* electron-attachment-induced fragmentation of vapor-phase WF2Cl into WF2⁻ and neutral Cl: PBE0-D3(BJ)//ωB97X-D3(BJ) (remark: not checked against measurements; a ground state's spin is unsure) Eth (thermochemical, 0 K) 3.16 eV